DFT results

We ran DFT-PBEsol on Sr2SeH2 [I4/mmm] (on the lattice of Sr2TeH2) and found that its lowest optical phonon at the zone centre (negative if imaginary) is 62.04 cm⁻¹, its mean electronic relative permittivity is 5.173, its long-wavelength refractive index (mean over directions) is 2.275 and its birefringence (extraordinary less ordinary index) is 0.010.
We ran DFT-PBEsol on Sr2MgBN3 [P4/mmm] (remark: without LO-TO splitting) and found that its highest zone-center phonon frequency is 1734 cm-1.
We ran DFT (r2SCAN) on B2AsP [P3m1] (3 + 3 superlattice) and found that its mean lattice thermal conductivity at 300 K is 312.9 W/(m K), its lattice thermal conductivity across the c axis at 300 K is 421.9 W/(m K), its lattice thermal conductivity along the c axis at 300 K is 94.95 W/(m K) and its mean lattice thermal conductivity at 300 K with a single isotope of each element is 337.0 W/(m K).
We ran DFT-PBEsol on MnFePtGa [F-43m] (remark: without LO-TO splitting) and found that its highest zone-center phonon frequency is 235 cm-1.
When K$_3$O$_4$Br [I4/mmm] is calculated with DFT (r2SCAN), the lowest optical phonon at the zone centre (negative if imaginary) is 38.10 cm⁻¹.
When La$_2$Hf$_2$O$_5$Se$_2$ [I4/mmm] is calculated with MACE-MPA-0 (machine-learned potential), the formation energy is -3.25 eV/atom.
When SrCa$_2$F$_6$ [P-31m] (+0.8% (0001) biaxial strain) is calculated with HISS, the volume is 17.0 Å³/atom.
We ran M05-2X on Cd$_2$Mg$_4$SOTe$_4$ [C2] and found that its computed band gap is 4.04 eV.